Computed values

| crystal | symmetry | system | theory | remark | result |
|---|---|---|---|---|---|
| Si | - | complex of a lithium interstitial defect and a vacancy (Liᵢ–V_Si), total magnetic moment 2 μB for q = +1 and 3 μB for q = 0 | HSE06 + one-dimensional multiphonon theory | the spin is unsure; one vibration describes it poorly; such values missed their lab check badly, and real capture can be far faster | direct MPE hole capture cross section at 300 K (initial charge 0) 1.6e-14 cm²; direct MPE hole capture cross section at 150 K (initial charge 0) 3e-14 cm²; direct MPE hole capture cross section at 450 K (initial charge 0) 1e-14 cm²; hole capture coefficient C_p at 300 K by direct multiphonon capture, initial charge state 0 2.4e-07 cm³/s; activation energy of the hole capture cross section near 300 K for charge state 0 -0.03 eV |
| 4H-SiC | P6₃mc, no. 186 | carbon self-interstitial (Cᵢ), total magnetic moment 2 μB for q = 0 and 1 μB for q = -1, metastable configuration at q = 0 | HISS + one-dimensional multiphonon theory with HSE06 coupling | from an extrapolated curve; other routes probably dominate; such values missed their lab check badly, and real capture can be far faster | direct MPE hole capture cross section at 300 K (initial charge -1) 5.7e-22 cm² |
| zinc-blende Si₀.₅Ge₀.₅ | - | nickel at the silicon position (Ni_Si), atomically ordered alloy, net magnetization 2 μB/cell (q = 0), 1 μB/cell (q = -1) | DD-r2SCAN + one-dimensional multiphonon theory with HSE06 coupling | the same atoms are lower as another defect; the spin is unsure; the carrier changes its orbital on the way; from an extrapolated curve; such values missed their lab check badly, and real capture can be far faster | direct NMP electron capture cross section, 300 K, charge state 0 2.5e-19 cm² |
| InGaZnO4 | P2/m | Se on O's site, with its cations ordered, on the O site with 1 Ga + 3 In neighbours at a mean 2.15 Å, net spin 1 μB at charge +1 and 0 μB at charge 0, in a metastable form at charge +1 | HSE06 + one-dimensional multiphonon theory | one charge is never the lowest (negative U); the carrier changes its orbital on the way; other routes probably dominate; depends on where the coupling is taken; such values missed their lab check badly, and real capture can be far faster | direct NMP electron capture cross section, 300 K, charge state +1 5.6e-22 cm²; direct NMP electron capture cross section, 150 K, charge state +1 4.4e-23 cm²; direct NMP electron capture cross section, 450 K, charge state +1 3.1e-21 cm²; direct multiphonon electron capture coefficient at 300 K for the defect in charge state +1 1.3e-14 cm³/s; local Arrhenius activation energy of the electron-capture cross-section σ_n at about 300 K, trap charge +1 before capture 0.11 eV |